Simulation summary

Compound; Space group; System; Theory; Remark; ¹⁷O NQCC [MHz]
monoclinic ZrO2; P21/c; La on Zr's site next to Ta on Zr's site, charge +1, spin 1/2, about C1 symmetry, nucleus: O with 3 Zr at 2.06 to 2.16 Å, 2.79 Å from the atom with the most spin; r²SCAN on HSE06 geometries; "a lower, rearranged state exists; the sign means little, as η is near 1"; -0.51
sapphire (Al2O3); -; aluminum-site rhodium, charge -1, spin 1/2, about C1 symmetry, nucleus: O with 4 Al at 1.81 to 2.01 Å, 4.27 Å from the atom with the most spin; DD-PBE0 on HSE06 geometries; the sign means little, as η is near 1; 2.19